Simulation summary

Q: What does r2SCAN+rVV10 give for trigonal MnSbTe (P3m1)?
A: The plasma frequency is 4.41 eV, the rms Fermi velocity is 6.66 ×10⁵ m/s, the resistivity times mean free path is 17.2 ×10⁻¹⁶ Ω m², the lowest plasma frequency is 3.10 eV, the highest plasma frequency is 4.94 eV and the resistivity times mean free path along best axis is 13.7 ×10⁻¹⁶ Ω m².

Q: What does r2SCAN meta-GGA give for hexagonal Mg4RhPdSi2 (P-6m2)?
A: The reflectance (450 nm) is 49 %, the reflectance (550 nm) is 49 %, the reflectance (633 nm) is 53 % and the reflectance (650 nm) is 52 %.

Q: What does r2SCAN meta-GGA give for orthorhombic Zr8Ni3Au (C222)?
A: The mean Bader charge (Zr) is 0.76 e, the mean Bader charge (Ni) is -1.40 e and the mean Bader charge (Au) is -1.92 e.

Q: What does r2SCAN meta-GGA give for orthorhombic Mg8IrAg2 (Immm)?
A: The mean Bader basin volume (Mg) is 7.5 Å³, the mean Bader basin volume (Ir) is 58.6 Å³ and the mean Bader basin volume (Ag) is 45.6 Å³.

Q: What does r2SCAN meta-GGA give for monoclinic Ti2Pd8Au (C2/m)?
A: The nearest neighbours (Ti–Pd) is 2.57 Å and the nearest neighbours (Pd–Au) is 2.75 Å.

Q: What does HSE06 hybrid DFT give for triclinic C15H15NO5 (P-1)?
A: The computed least direct gap is 3.47 eV and the computed band gap with spin-orbit coupling is 3.42 eV.

Q: What does r2SCAN+rVV10 give for rhombohedral Na3Ce3InS8 (R-3m)?
A: The electrons per atom (filled shells, Ce 5d) is 1.9, the electrons per atom (filled shells, Ce 4f) is 1.1, the band centre from the Fermi level (filled shells, Ce 4f) is -0.67 eV, the electrons per atom (filled shells, In 5s) is 0.9, the band centre from the Fermi level (filled shells, In 5s) is -6.35 eV and the electrons per atom (filled shells, In 5p) is 1.5.

Q: What does r2SCAN+rVV10 give for triclinic C9H6FeO8 (P-1)?
A: The bulk over shear modulus is 2.04, the longitudinal sound speed is 3.32 km/s, the transverse sound speed is 1.81 km/s, the mean sound speed is 2.02 km/s, the Debye temperature is 268 K and the minimum lattice thermal conductivity is 0.77 W/(m K).

Q: What does r2SCAN + spin-orbit coupling give for tetragonal Fe4Pd15Pt (P4/mmm)?
A: The magnetic anisotropy constant is -0.21 MJ/m³, the magnetic anisotropy energy is -0.097 meV per magnetic atom and the spin magnetisation is 0.76 T.

Task: estimate the r2SCAN meta-GGA result for monoclinic AlTa6C3S6 (C2/m).
Answer: mean Bader basin volume (Al) 4.6 Å³, mean Bader basin volume (Ta) 11.7 Å³, mean Bader basin volume (C) 11.7 Å³ and mean Bader basin volume (S) 22.3 Å³

Q: What does r2SCAN meta-GGA give for tetragonal Mg3AuZn2 (P4/mmm)?
A: The states at Fermi level with spin-orbit coupling is 0.29 per eV per atom.

Q: What does r2SCAN meta-GGA give for monoclinic LaErS3 (P2_1/m)?
A: The electron density of states mass is 0.49 m_e, the effective density of conduction states at 300 K is 8.6e+18 per cm³, the distance to the next conduction band is 0.16 eV, the hole mass is 0.79 m_e, the hole density of states mass is 0.79 m_e and the effective density of valence states at 300 K is 1.8e+19 per cm³.

Task: estimate the r2SCAN meta-GGA result for cubic HfNiPdZn (F-43m).
Answer: interband ε2 (3 eV) 9.9 and interband ε2 (5 eV) 12

Task: estimate the r2SCAN meta-GGA result for Nb2Co4P3 (P-62m).
Answer: bulk modulus 245 GPa

Task: estimate the r2SCAN meta-GGA result for orthorhombic YIrSi (Pnma).
Answer: plasma frequency 2.66 eV, rms Fermi velocity 3.85 ×10⁵ m/s, resistivity times mean free path 28.2 ×10⁻¹⁶ Ω m², lowest plasma frequency 2.13 eV, highest plasma frequency 3.05 eV and resistivity times mean free path along best axis 21.1 ×10⁻¹⁶ Ω m²

Q: What does r2SCAN shifted to the HSE06 gap give for monoclinic Na3AlCr2Se6 (C2/m)?
A: The refractive index at long wavelengths is 2.68, the electronic permittivity is 7.19, the refractive index at 589 nm is 3.20, the birefringence at long wavelengths is 0.273, the birefringence at 589 nm is 0.568 and the onset of direct absorption at 1 per μm is 2.08 eV.

Q: What does r2SCAN meta-GGA give for MnRh2IrS8 (P2/m)?
A: The states at Fermi level with spin-orbit coupling is 0.51 per eV per atom and the cohesive energy with spin-orbit coupling is 4.12 eV/atom.

Q: What does r2SCAN+rVV10 give for trigonal CuAs2Se (P3m1)?
A: The unscreened plasma energy of free electrons is 4.21 eV, the least unscreened plasma energy over polarisations is 3.14 eV, the lowest plasmon is 1.33 eV, the width of clear window above plasmon is 0.00 eV, the sunlight absorbed by an opaque piece is 55 % and the daylight through a 10 nm film is 37 %.

Q: What does r2SCAN meta-GGA give for Zr4Ag3 (I4/mmm)?
A: The mean Bader basin volume (Zr) is 18.8 Å³ and the mean Bader basin volume (Ag) is 22.1 Å³.

Q: What does r2SCAN meta-GGA give for orthorhombic CaNi2Al4 (Pnma)?
A: The absorption of a small sphere in water (400 to 700 nm) is 20 μm²/μm³ and the absorption of a small sphere in water (700 to 1350 nm) is 4.0 μm²/μm³.

Task: estimate the r2SCAN+rVV10 result for La8IrPt3Te4 (R-3m).
Answer: colour CIELAB (L*) 59, colour CIELAB (a*) -3, colour CIELAB (b*) -14 and colour CIELAB (C*) 14

Task: estimate the r2SCAN+rVV10 result for rhombohedral NaLaS2 (R-3m).
Answer: electron effective mass 0.66 m_e

Task: estimate the r2SCAN meta-GGA result for ZrTiSb (I4/mmm).
Answer: electrons per atom (filled shells, Zr 4d) 3.3, band centre from the Fermi level (filled shells, Zr 4d) -2.15 eV, electrons per atom (filled shells, Ti 3d) 3.0, band centre from the Fermi level (filled shells, Ti 3d) -1.48 eV, electrons per atom (filled shells, Sb 5s) 1.5 and band centre from the Fermi level (filled shells, Sb 5s) -10.60 eV

Task: estimate the r2SCAN meta-GGA result for monoclinic W2Rh3Pt3 (Pm).
Answer: colour CIELAB (L*) 82, colour CIELAB (a*) 0.00, colour CIELAB (b*) -3 and colour CIELAB (C*) 3